First-principles data

With r2SCAN+rVV10, we obtain for wz-Zn0.67Mg0.33O with La and compensating vacancies on 4.17% and 2.08% of the cation lattice sites, respectively (stress-free, Zn29Mg16La2O48 SQS supercell, one configuration) an average Z*_Born(O) for directions perpendicular to c of -2.01 e and an average Born effective charge of O along the c axis of -2.07 e.